Simulation summary

Within r2SCAN+rVV10, rhombohedral Ca2 Ge1 I6 (space group R-3) is found to have a calculated density of 4.36 g/cm^3, an energy relative to competing phases of 4 meV atom⁻¹ and a cohesive energy of the solid of 3.24 eV atom⁻¹.
SmSI (space group R-3m) was studied in r2SCAN+rVV10, where its formation energy equals -2.1 eV atom⁻¹.
tetragonal Ga1 H1 Mn3 (space group P4mm) was studied in r2SCAN meta-GGA, where its volume per atom equals 11 Å³/atom.
tetragonal Ba1 Rh2 Sb2 (space group I4/mmm) (element: Sb) was studied in r2SCAN+rVV10, harmonic, where its min ω_opt(Γ) (r2SCAN, < 0 if imaginary) equals 85 cm-1, its r2SCAN wavenumber of the highest optical mode at Γ excluding the non-analytical term equals 221 cm-1, its lowest phonon frequency at cell-doubling wave vectors from r2SCAN (negative values denote imaginary modes) equals 41 cm-1, its frequency of the most unstable phonon mode from r2SCAN (negative, or 0 if all modes are stable) equals 0 cm-1, its r²SCAN maximum phonon frequency ω_max equals 227 cm-1 and its average phonon frequency ⟨ω⟩ calculated with r2SCAN equals 131 cm-1.
Within r2SCAN meta-GGA, ScMgZr2 (space group P3m1) is found to have a calculated density of 4.39 g/cm^3, a cohesive energy of the solid of 4.22 eV atom⁻¹ and a N(E_F) of 0.631 per eV per atom.
trigonal Al2 O6 Te1 (space group P-31m) was studied in r2SCAN+rVV10 with independent particles and G0W0's gap, where its independent-particle electronic dielectric constant equals 3.35.
Within r2SCAN meta-GGA, tetragonal As2 Bi1 K1 Mg4 (space group P4mm) is found to have a calculated smallest direct gap of 1.29 eV.
orthorhombic O4 Ti1 Zr1 (space group Pnc2) was studied in GGA-PBEsol, where its total magnetic moment per atom equals 0.0 μB per atom.
orthorhombic Pb3 Ra2 (space group Immm) was studied in the learned potential PET-MAD, at its own relaxed structure and not DFT's, where its volume after relaxation with a machine learning potential equals 41.77 Å³/atom and its formation energy ΔE_f with structures relaxed and evaluated by a machine-learned interatomic potential equals -0.529 eV atom⁻¹.
Within r2SCAN, of the electrons alone, at long wavelengths, orthorhombic Bi2 F7 Rb1 (space group Cmcm) is found to have an index of refraction (n) of 1.618 and an optical anisotropy Δn of 0.048.
Within isotropic Eliashberg theory in PBEsol, tetragonal As1 Cu2 (space group P4/nmm) is found to have a superconducting T_c within the isotropic approximation to Eliashberg theory of 0.3 K.
Within r2SCAN+rVV10, zircon-type ScVO₄ (space group I4₁/amd) is found to have a min. optical phonon freq. (Γ point) of 95 cm-1, a highest zone-centre vibrational frequency including the LO shift of 982 cm-1 and a mean polar phonon frequency of 236 cm-1.
RbSiH3 (space group R3m) was studied in HSE06 hybrid DFT, where its calculated smallest direct gap equals 3.74 eV.
BaPb2As2 (space group P-3m1) was studied in r2SCAN+rVV10, where its calculated density equals 7.14 g/cm^3, its energy relative to competing phases equals 21 meV atom⁻¹ and its cohesive energy of the solid equals 3.59 eV atom⁻¹.
Within DD-r2SCANH, monoclinic B1 Ca2 N5 (space group C2/m) is found to have a calculated bandgap energy of 5.3 eV.
tetragonal F1 Mn1 Sb1 Sr1 (space group P4/nmm) was studied in r2SCAN, averaged at 300 K, where its average effective mass of holes equals 0.56 mₑ.